DFT results

With DFT (PBEsol), we obtain for the (11$\bar{2}$0) surface plane of ZnTe (space group P6$_{4}$22) (7.8 Å thin film) an electron affinity of 3.81 eV. When ZnTe (cubic, F-43m) is measured, the electron affinity is 3.53 eV (298 K).

Calculations on the (110) surface plane of AlAs (10.1 Å thin film) with DFT (PBE) yield a surface energy of 0.71 J/m².

With DFT (PBEsol), we obtain for SnSiO$_{4}$ (space group Pmmm) a volume of 10.1 Å³ per atom.

Calculations on the (110) surface of TaC (space group F-43m) (8.5 Å film) with DFT (r2SCAN) yield a calculated band gap of 0.00 eV.